orthorhombic antipolar Hf0.5Zr0.5O2 (space group No. 61, Pbca) containing magnesium on 3.12% of its cation sites and charge-balancing oxygen vacancies on 1.56% of its O sites, 0% biaxial strain relative to the polar phase's (111) plane, lowest-energy orientation for this phase, one Zr16Hf15MgO63 SQS cell by r2SCAN meta-GGA (remark: not checked against measurements) → pseudocubic short-axis length 5.037 Å, middle pseudocubic lattice parameter 5.090 Å, longest pseudocubic lattice constant 5.257 Å
Er-doped, O-deficient tetragonal ZrO2 (P42/nmc) with Er on 6.25% of cation sites and compensating vacancies on 1.56% of O sites, -2% biaxial strain relative to the polar phase's (001) plane, lowest-energy orientation for this phase, one Zr30Er2O63 SQS cell by GGA-PBEsol (remark: not checked against measurements) → pseudocubic short-axis length 4.963 Å, middle pseudocubic lattice parameter 5.123 Å, longest pseudocubic lattice constant 5.159 Å
antipolar orthorhombic (Pbca) HfO2 with Sr on 3.12% of the cation sites and compensating vacancies on 1.56% of the O sites, clamped to the polar phase's (001) plane at -1% biaxial strain, in its own lowest orientation, one quasi-random Hf31SrO63 cell by GGA-PBEsol (remark: not checked against measurements) → pseudocubic short-axis length 4.973 Å, middle pseudocubic lattice parameter 5.097 Å, longest pseudocubic lattice constant 5.188 Å
polar o-HfO2 with 6.25% of the cations replaced by Ce, +2% biaxial strain relative to the polar phase's (111) plane, lowest-energy orientation for this phase, one Hf30Ce2O64 SQS cell by r2SCAN meta-GGA (remark: not checked against measurements) → pseudocubic short-axis length 5.104 Å, middle pseudocubic lattice parameter 5.123 Å, longest pseudocubic lattice constant 5.316 Å
Mg-doped, O-deficient tetragonal HfO2 (P42/nmc) with Mg on 3.12% of cation sites and compensating vacancies on 1.56% of O sites, +1% biaxial strain relative to the polar phase's (001) plane, lowest-energy orientation for this phase, one Hf31MgO63 SQS cell by DFT-LDA (remark: not checked against measurements; the tetragonal cell is distorted, and is tetragonal only on average) → pseudocubic short-axis length 4.994 Å, middle pseudocubic lattice parameter 5.025 Å, longest pseudocubic lattice constant 5.226 Å
tetragonal (P42/nmc) Hf0.5Zr0.5O2 with Al on 6.25% of the cation sites and compensating vacancies on 1.56% of the O sites, clamped to the polar phase's (111) plane at +3% biaxial strain, in its own lowest orientation, one quasi-random Hf15Zr15Al2O63 cell by r2SCAN+rVV10 (remark: not checked against measurements; the tetragonal cell is distorted, and is tetragonal only on average) → pseudocubic short-axis length 5.089 Å, middle pseudocubic lattice parameter 5.100 Å, longest pseudocubic lattice constant 5.235 Å
P21/c monoclinic phase of HfO2 with Be dopants at 3.12% of cation sites and charge-neutralizing O vacancies at 1.56% of sites, 0% biaxial strain relative to the polar phase's (111) plane, lowest-energy orientation for this phase, one Hf31BeO63 SQS cell by r2SCAN meta-GGA (remark: not checked against measurements; the monoclinic phase is strongly distorted) → pseudocubic short-axis length 5.064 Å, middle pseudocubic lattice parameter 5.163 Å, longest pseudocubic lattice constant 5.398 Å
polar orthorhombic (Pca21) HfO2 with Si on 6.25% of the cation sites, clamped to the polar phase's (111) plane at 0% biaxial strain, in its own lowest orientation, one quasi-random Hf30Si2O64 cell by GGA-PBEsol (remark: not checked against measurements) → pseudocubic short-axis length 4.978 Å, middle pseudocubic lattice parameter 5.006 Å, longest pseudocubic lattice constant 5.278 Å